DFT results

r2SCAN molecular dynamics predicts that the recoil ejection of HfF from the surface of fluorinated m-HfO₂(1̄11) (18.3 F/nm²) (one trajectory at a recoil energy of 22.25 eV, collective outward-normal kick to HfF including bridging ligands, 4 Hf-O, 3 Hf-F and 1 F-Hf surface bonds, Hf 2.72 Å below the highest atom, 1.31 nm² cell, 0 K, departing species defined as the kicked atoms and any ligands hanging on them, excluding any that split off) (remark: may be off, as the trajectory didn't conserve energy well) has a kinetic energy of the departing fragment along the surface normal at t = 12.83 fs of 19.60 eV, a kinetic energy of the departing fragment along the surface normal at t = 23.25 fs of 16.61 eV, a kinetic energy of the departing fragment along the surface normal at t = 36.81 fs of 13.82 eV, a kinetic energy of the departing fragment along the surface normal at t = 50.22 fs of 11.81 eV, a kinetic energy of the departing fragment along the surface normal at t = 64.62 fs of 11.85 eV and a kinetic energy of the departing fragment along the surface normal at t = 79.71 fs of 11.50 eV.

rev-vdW-DF2 gives Si₃H₈* → SiH₃SiH₂* + SiH₃* on Cl-precovered, Si-terminated CoSi₂(111) (9.0 Cl/nm²) (surface cell area 1.12 nm²) (remark: this method missed its lab check on clean surfaces' barriers; the surface itself rearranges; may include a further rebuilding of the surface; only an estimate, as no saddle converged; it binds differently on the clean surface) a transition-state energy relative to that on the clean surface, both referenced to the gas phase of 2.11 eV.

HSE06 ΔSCF on r2SCAN geometries gives the vacancy–Mg complex (Va_C–Mg_Si) in 4H-CSi in P6₃mc, No. 186 (4H polytype, charge -2, on the C site with 4 Si at 1.88 to 1.90 Å and the Si site with 4 C at 1.88 to 1.89 Å, atom: C with 3 Si at 1.81 to 1.82 Å and 1 Mg at 2.10 Å, 2.1 Å from the defect) (remark: such values missed their lab check) a C 1s core-level shift relative to the same site in the perfect crystal of -1.97 eV and a C 1s XPS chemical shift vs. the mean of all carbon sites in the defect-free crystal of -2.00 eV.

r2SCAN on r2SCAN+rVV10 geometries gives hexagonal 2H-MoS₂ (P63/mmc) with Mo sites 3.12% occupied by V (5.8×10²⁰ dopants/cm³) (bulk layered host at its undoped r2SCAN+rVV10 lattice constants, regularly spaced neutral dopants, without spin-orbit effects) (remark: not checked against measurements) a band velocity at the Fermi surface normalized to the undoped band's (corrected for the dopant array's band folding) of 0.98, a retained spectral weight (unfolded band, Fermi surface) of 84 %, a vanadium admixture in the band at the Fermi energy of 8.4 % and a projected weight of the undoped band on the atom to be replaced, at the Fermi surface of 2.1 %.

r2SCAN+rVV10 gives the reaction Si2H6(g) → SiH3* + SiH3* (dissociative adsorption; SiH3 goes to the N atom and SiH3 to the Ga atom) at two bonded surface atoms (bare Ga and bare N) on bare GaN(112̄0) (1.14 nm² supercell) (remark: its k-points omit Γ, so the gap may be too wide) a calculated thin-slab band gap with surface states for the starting surface of 3.10 eV and a calculated post-reaction bandgap of the thin slab with surface states included and any volatile product desorbed of 2.64 eV.

rev-vdW-DF2 predicts that RhCp adsorbed on Rh(100) has an adsorbate net charge from Bader charge analysis of 0.22 e, an adsorbate-induced work function change, one adsorbate per 1.16 nm² of -0.83 eV and a highest adsorbate normal-mode frequency (harmonic approximation) of 3162 cm⁻¹.

r2SCAN+rVV10 gives a 5-atom Al cluster on α-cristobalite SiO2(101) with 2.4 OSiMe3 and 2.4 OH per nm² (lowest form found, unreacted with the surface) (remark: this method missed its lab check; may include a change of the surface itself; an atom lies within the surface; includes the cost of raising sunken adatoms to the surface; rests on an intact structure that is metastable against reacting with the surface) an Eb = [n E_adatom/slab − E_cluster/slab − (n − 1) E_slab]/n of 1.21 eV and an adatom detachment energy (one atom, final state an isolated adatom) of 1.80 eV.

transition-state theory on r2SCAN+rVV10 gives Ni adatom at a close-packed Ir(100) step (remark: this method missed its lab check on barriers; functionals disagree on its spin; the prefactor is assumed, and may be tenfold off) a push-out rate per path for descending the step at 25 °C of 3.2e-16 s⁻¹, a push-out rate per path for descending the step at 100 °C of 1.4e-10 s⁻¹, a push-out rate per path for descending the step at 250 °C of 0.00038 s⁻¹ and a push-out rate per path for descending the step at 400 °C of 1.4 s⁻¹.